Simulation summary

Compound  System  Theory  Remark  Result
HfO2-covered Si(001)  added B atom (bonded to 1 O at 1.33 Å and 2 Si at 2.04 to 2.05 Å; 1.1 Å into the Si from the interface) at a Si dangling bond (backed by two Si and one O) with B in place of the Si (charge 0; 1.1 Å into the Si from the interface) in a stack  PBEsol ΔSCF on HSE06 geometries  atoms' shifts narrowly missed their lab check; one small model of the interface  core-level B 1s binding energy (from the valence band maximum of Si, calibrated to one measured line) 190.05 eV
(2×2)-O_fcc/Ir(111) at θ_O = 0.25  B atom (bonded to 3 C, and to O of the surface) of intact adsorbed BMe3, at a coverage of 0.98/nm²  r²SCAN ΔSCF on r²SCAN+rVV10 geometries  its lab check passed, but had no case like this  core-level B 1s binding energy (from the Fermi level, calibrated to one measured line) 187.52 eV
hydroxylated wurtzite ZnO(0001) (5.6 bridging OH/nm²)  B atom (bonded to 3 F, and to O of the surface) of intact adsorbed BF3, at a coverage of 0.92/nm²  r²SCAN ΔSCF on r²SCAN+rVV10 geometries  its lab check passed, but had no case like this; the slab has an unscreened polarization field; the slab's own field lowers the top's lines by roughly 0.2 eV against the substrate's; a bond of the surface opens  core-level B 1s binding energy (from the vacuum level of the adsorbate-free surface, calibrated to one measured line) 197.23 eV